Simulation summary

Q: What does MACE-MPA-0 (machine-learned potential) give for GaInO₄Si [C2/m, #12]?
A: The volume is 14.8 Å³/atom.